DFT results

Si(110) surface with each topmost Si atom capped by one hydrogen atom, reaction GeH4 → GeH3* + H* (opening one of the surface's Si-Si bonds), A = 1.25 nm² per cell
functional: optB88-vdW//r2SCAN+rVV10
remark: r2SCAN+rVV10 missed its lab check on barriers
surface reaction barrier starting from the adsorbed state: 2.50 eV
TS energy relative to separated reactants: 2.29 eV

the gas-phase reaction SiCl3N(C(CH3)(NCH(CH3)2))(CH(CH3)2) → CH3CH(CH3)NC(CH3)NC(CH3)CH3 + SiHCl3
functional: CCSD(T)//PBE0-D3(BJ)
remark: not checked against measurements
ΔrH(298 K): 163.3 kJ mol⁻¹

monoclinic HfO₂, pair made of the hydrogen interstitial and the fluorine interstitial (Hᵢ–Fᵢ), charge +1, C1 symmetry, atom: the defect's H, with 1 O and 1 Hf as neighbours
functional: r2SCAN
Einstein frequency along the stiffest axis (all other atoms fixed): 3461 cm⁻¹
Einstein wavenumber along the intermediate principal axis (all other atoms fixed): 868 cm⁻¹
single-atom vibrational frequency in the softest direction with all other atoms frozen: 806 cm⁻¹

Mg and Ti co-doped wurtzite AlN (16.7% and 16.7% of cation sites, respectively), (0001) film, +1% biaxial strain, one Al₃₂Mg₈Ti₈N₄₈ SQS
functional: PBEsol
remark: not checked against measurements
longitudinal acoustic velocity along c (open circuit): 8.74 km s⁻¹

hydroxylated m-ZrO₂(1̄11) (4.5 bridging OH nm⁻²) after exchange of 0.8 OH nm⁻² for F, reaction OH(surface) + 1/2 F2(g) → F(surface) + 1/2 O2(g) + 1/2 H2(g), surface area of 1.33 nm² per cell
functional: HSE06//r2SCAN+rVV10
remark: not checked against measurements
integral reaction energy at this coverage, averaged from zero coverage: -0.96 eV

GaI3 adsorbed on α-cristobalite SiO2(101) with 4.9 single silanols per nm², coverage 0.61 per nm², intact
functional: ωB97M-V//r2SCAN+rVV10
remark: the same calculation in r2SCAN+rVV10 missed its lab check; counts from the monomer, though the vapour can be largely dimers
Ead (negative values indicate attraction to the surface): -1.19 eV

Pt2Ga3 [P-3m1]
functional: r2SCAN
lattice constant a: 4.245 Å
cell parameter along the c axis: 5.242 Å
experiment: a = 4.22, c = 5.17 Å (D5_13)

perovskite CaTiO3, (111) film at 0% biaxial strain, space group Pnma, pseudocubic axes a ≤ b ≤ c
functional: r2SCAN+rVV10
remark: this method missed its lab check; functionals disagree on whether it's polar; its symmetry isn't settled; r2SCAN+rVV10 missed a lab check of how strain shifts anatase's soft mode
soft-mode frequency ωs in the a direction: 78 cm⁻¹
b-axis soft-mode frequency: 18 cm⁻¹
ω_soft (E ∥ c): 18 cm⁻¹
fraction of the a-axis ionic permittivity due to the soft mode: 0.44
ratio of the soft-mode dielectric strength to the ionic permittivity along b: 0.89
relative weight of the soft mode in the phonon part of the permittivity (E ∥ c): 0.89

wurtzite GaN [P63mc], B on Ga's site next to interstitial N, charge -1, atom: B with 4 N at 1.44 to 1.70 Å, part of the defect
functional: HSE06 ΔSCF on r2SCAN geometries
remark: such values missed their lab check, which had only other elements
B 1s BE shift referenced to the boron-on-gallium defect with charge 0: -1.53 eV

gaseous YH(NHMe)2, name: hydridobis(methylamido)yttrium
functional: CCSD(T)//ωB97X-D3(BJ)
remark: not checked against measurements
vertical ionization potential: 8.37 eV
IE_ad: 7.73 eV
EA_adiab: 0.48 eV
E(neutral) − E(anion) at the anion's equilibrium geometry: 0.74 eV

gas-phase reaction HCl + Si(OSiH3)3 → H + SiCl(OSiH3)3, second reactant: a molecular model of an E′ centre, which is a threefold Si with an unpaired electron; surface modeled: silica
functional: ωB97M-V//ωB97X-D3(BJ)
remark: not checked against measurements
H(TS) − H(separated reactants) at 298 K on the doublet (S = 1/2) surface: 34.1 kJ mol⁻¹

low-density amorphous InGaZnO₄ (4.75 g/cm³), O atom (neighbours Ga at 1.83 Å (which has 3 O), In at 2.12 Å (5 O), In at 2.14 Å (6 O); 2.92 Å from the defect) at an O vacancy holding one H (charge 0; as H on metal; the missing O was bonded to 2 Ga and 1 Zn; nearest metals Zn at 1.7 Å, Ga at 1.7 Å, Ga at 2.7 Å, Ga at 3.6 Å and In at 3.8 Å)
functional: HSE06 on r2SCAN geometries
remark: not checked against measurements; a learned potential made the glass; it may ionize in a larger cell; this form is never the stable one in HSE06
Fermi contact coupling A_iso of ¹⁷O: -67.8 MHz
smallest-magnitude ¹⁷O A-tensor principal component: -59.5 MHz
¹⁷O hyperfine principal value (intermediate in magnitude): -60.1 MHz
¹⁷O hyperfine principal value (largest in magnitude): -83.9 MHz

amorphous Ga2O3, O atom (bonded to 3 Ga; 3.87 Å from the defect) at interstitial H (charge +1; as a hydroxyl; nearest metals Ga at 2.4 Å, Ga at 2.5 Å, Ga at 2.7 Å, Ga at 3.1 Å and Ga at 3.3 Å)
functional: r2SCAN
remark: not checked against measurements; a learned potential made the glass; includes a lasting rearrangement of the glass; without the cell's charged background, about 0.2 eV higher per unit of positive charge; with the core hole its sign may differ
O 1s binding energy shift in the initial-state approximation, relative to the O mean in the pristine film: 0.01 eV
O 1s binding energy shift in the initial-state approximation, relative to the same atom without the defect: 0.04 eV

surface reaction CHCHCCH_ads → CHCHC_ads + CH_ads over Rh(211)
functional: r2SCAN+rVV10//rev-vdW-DF2
remark: not checked against measurements; the slab's lower magnetic state isn't used
ΔE_rxn (species adsorbed separately): -0.68 eV

P solute at the CSL-matched Mo(110)‖Ru(0001) interface, Mo-site substitution 1.2 Å from the interfacial plane, one impurity atom per 1.05 nm², supercell of 15:16 surface unit cells, 24.7° in-plane rotation, 3% and 0.9% strain applied to Ru
functional: r2SCAN
remark: not checked against measurements; an idealized interface, with no sites tried inside the Ru
segregation energy ΔE_seg from a bulk Mo substitutional site (negative if bound): -0.58 eV

O at the Σ3 (112)[1-10] symmetric tilt grain boundary in fcc Cu, one solute atom per 0.63 nm²
functional: r2SCAN
remark: only its sign was checked against measurements
Rice-Wang change in work of separation per solute atom, solute left in its as-cleaved position (negative if embrittling): -1.21 eV
areal change in separation energy caused by the solute, with no solute rearrangement to other sites on the fracture surface: -0.31 J/m2

β-Si3N4 [P63/m], Se on N's site, on the N site with 3 Si neighbours at a mean 1.74 Å, net spin 0 μB at charge +1 and 1 μB at charge 0, in a metastable form at charge 0
functional: HSE06
remark: one charge is never the lowest (negative U)
transition level ε(+1/0) measured from the VBM: 4.55 eV
transition level ε(+1/0) measured down from the CBM: 1.22 eV

RuO4 adsorbed on a free sheet of graphene, coverage 0.77 per nm², intact
functional: r2SCAN+rVV10
deformation energy of the surface: 0.00 eV
adsorbate distortion energy: 0.01 eV
interaction energy between the deformed adsorbate and the deformed surface: -0.49 eV
change in nonlocal dispersion energy on adsorption: -0.21 eV
adsorption-induced change in zero-point energy: 0.00 eV
maximum harmonic frequency of the adsorbate: 969 cm⁻¹

gas-phase dissociative electron attachment e⁻ + ZnCl(NEt2) → Zn(NEt2) + Cl⁻
functional: ωB97M-V//ωB97X-D3(BJ)
remark: not checked against measurements
Eth (thermochemical, 0 K): 1.11 eV

ZrSiO₄ [I4₁/amd, No. 141], gallium-for-zirconium substitution (Ga(Zr))
functional: r2SCAN with HSE06 band edges
remark: a charge may not be stable; the carriers may be the host's own; this method missed its lab check
minimum stable charge state: -3 e

aqueous cleavage of the Ge-N bond of Ge(OH)3-NHGeH3 (a cluster model of germanium oxynitride) by F⁻, 3 extra explicit H2O, [etchant] = 1 M, associative pathway
functional: ωB97M-V/C-PCM//B3LYP-D4
remark: this method missed its lab check
complexation free energy at 25 °C (reactant complex minus separated reactants): 18.9 kJ mol⁻¹
Gibbs free energy change at 25 °C from the separated reactants to transition state 1 (Ge-F bond-forming step): 27.9 kJ mol⁻¹
Gibbs free energy of the first intermediate (adduct) relative to the separated reactants at 25 °C: 10.5 kJ mol⁻¹
ΔG(separated reactants → TS2) at 25 °C (H transfer): 39.6 kJ mol⁻¹
Gibbs energy ΔG of the 2nd intermediate (addition complex) relative to the infinitely separated reactants at 25 °C: 41.0 kJ mol⁻¹
free energy of adduct intermediate IM3 with respect to the isolated reactants at 25 °C: 36.5 kJ mol⁻¹

bixbyite In₂O₃, indium vacancy defect (Vac(In)), charge -3, on the In site with 6 O at 2.18 Å, atom: O with 3 In at 2.04 to 2.13 Å, 2.5 Å from the defect
functional: PBEsol ΔSCF on r2SCAN geometries
remark: such values missed their lab check
O 1s core-level shift (CLS) referenced to the ideal bulk crystal: -1.70 eV

polar orthorhombic (Pca21) Hf0.5Zr0.5O2 with La on 6.25% of the cation sites, Ge on 3.12% of the cation sites and compensating vacancies on 1.56% of the O sites, stress-free, one quasi-random Zr15Hf14La2GeO63 cell, single domain, axis 1 the long one and 3 along the polarization as counted from fluorite
functional: PBEsol
remark: not checked against measurements
e33: -1.16 C m⁻²
e31: -1.13 C m⁻²
e32: -1.23 C m⁻²
e15: -0.09 C m⁻²
e24: 0.77 C m⁻²

amorphous 5:1:3 indium-gallium-zinc oxide, O atom (bonded to 3 In and 1 Ga; 2.88 Å from the defect) at an O vacancy (charge +2; the missing O was bonded to 3 In and 1 Zn; nearest metals In at 2.3 Å, In at 2.7 Å, Zn at 2.7 Å, In at 2.8 Å and In at 3.4 Å)
functional: LAK on r2SCAN geometries
remark: such values missed their lab check; a learned potential made the glass; includes a lasting rearrangement of the glass
C_Q(¹⁷O): -4.31 MHz